Computed values

DFT-LDA predicts that tetragonal ordered Zr2As0.75P0.25 (I4mm, No. 107) (remark: doubtful: it includes the strain energy of another functional's geometry) has a mixing energy relative to Zr2As and Zr2P in the P4/nmm structure of 3.849 meV atom⁻¹.